- pristine NiSi(010) in the Pnma setting with b as the smallest lattice parameter, C atom (in C2H6N; bonded to 3 H and N; one of 2 alike) of reacted Ta(NMe2)5 (split into C8H24N4Ta (on Ni and Si) and C2H6N (on Ni and Si)), θ = 0.44 nm⁻²: r2SCAN on r2SCAN+rVV10 geometries (remark: the thin slab distorts; the surface is metastable, as it has a lower form; other products may be lower) net Bader charge of the carbon atom in the ground state 0.35 e, q_Bader(C) with the core hole (hole charge included) -0.77 e, number of electrons gained by the adsorbate on core-hole formation from Bader analysis, which overestimates the charge transfer 0.46, difference between the highest and lowest initial-state C 1s shifts of like atoms 0.05 eV
- pristine W(110), C atom (bonded to 3 H and C) of intact adsorbed butanal, θ = 0.88 nm⁻²: r2SCAN on r2SCAN+rVV10 geometries net Bader charge of the carbon atom in the ground state 0.03 e
- beta-Ga2O3 (C2/m), carbon–titanium defect pair (CO–TiGa), charge -1, on the O site with 4 Ga at 1.87 to 2.07 Å and the Ga site with 6 O at 1.94 to 2.07 Å, atom: C with 3 Ga at 1.88 to 2.00 Å and 1 Ti at 1.93 Å, part of the defect: DFT (r2SCAN) net Bader charge on C in the ground state -1.55 e
- 4H-SiC, titanium–carbon defect pair (Ti_Si–C_i), 4H structure, charge state -2, at the silicon site coordinated by 4 C at 1.88 to 1.89 Å and the carbon site coordinated by 4 Si at 1.88 to 1.90 Å: DFT (r2SCAN) Bader charge of one C atom 3.9 Å from the defect center -2.74 e